Q: What does GGA-PBEsol give for MnCoSe (space group F$\bar{4}$3m) (on the lattice of MnCoTe)?
A: The lowest zone-center optical phonon frequency (negative if imaginary) is 140.7 cm-1.

Q: What does MACE-MPA-0 (machine-learned potential) give for Ba$_{2}$ZrRuO$_{6}$ (space group P4/mmm)?
A: The lowest zone-center optical phonon frequency (negative if imaginary) is 82.55 cm-1.

Task: estimate the PBE+D3(BJ) result for rhombohedral Sb (space group R$\bar{3}$m) (at 1.5 GPa).
Answer: lowest zone-center optical phonon frequency (negative if imaginary) 89.35 cm-1

Q: What does SevenNet-0 (machine-learned potential) give for SnGeSiS$_{6}$ (space group P2)?
A: The lowest zone-center optical phonon frequency (negative if imaginary) is -68.65 cm-1.

Task: estimate the GGA-PBEsol result for AgIn (space group C2/m) (+3% biaxial strain in the (001) plane).
Answer: lowest zone-center optical phonon frequency (negative if imaginary) 70.21 cm-1

Task: estimate the vdW-DF result for Ba3WS6 (space group Fm-3m).
Answer: lowest zone-center optical phonon frequency (negative if imaginary) -103.5 cm-1

Task: estimate the GGA-PBE result for a two-dimensional structure of InSe.
Answer: lowest zone-center optical phonon frequency (negative if imaginary) 36.03 cm-1

Task: estimate the GGA-PBEsol result for ordered Ti$_{0.5}$Zr$_{0.5}$O$_{2}$ (space group Cmmm) (on the lattice of HfZrO4).
Answer: lowest zone-center optical phonon frequency (negative if imaginary) -290.0 cm-1

Q: What does r²SCAN give for NbRh3 (space group Pm-3m)?
A: The lowest zone-center optical phonon frequency (negative if imaginary) is 147.6 cm-1.

Q: What does MACE-MPA-0 (machine-learned potential) give for B$_{2}$NP (space group P3m1) (-1% uniaxial strain along [1-100])?
A: The lowest zone-center optical phonon frequency (negative if imaginary) is 269.7 cm-1.

Task: estimate the GGA-PBE result for a sheet of NiF2.
Answer: lowest zone-center optical phonon frequency (negative if imaginary) 279.2 cm-1

Task: estimate the PET-OMAD-S (machine-learned potential) result for CaGa$_{2}$Se$_{4}$ (space group I$\bar{4}$).
Answer: lowest zone-center optical phonon frequency (negative if imaginary) 72.09 cm-1